First-principles data

r2SCAN+rVV10 predicts that the band of the O-H stretch of weakly hydrogen-bonded OH bonded to Si (3 modes per cell) at the reacting site after the step O-MoCl4* + BEt3 → O-MoEtCl3* + BEt2Cl (earlier: MoCl5 binds at O-H and loses Cl as HCl) on α-cristobalite SiO2(101) with a single-silanol density of 4.9 nm⁻² (simulation cell of 1.6 nm²) (remark: the product may have lower forms) has a mean length of the bonds involved in the stretch of 0.965 Å, a Cartesian IFC between the bonded atoms in the bond direction of 48.1 eV/Å² and a hydrogen-bond length from H to Cl or O of 2.55 Å.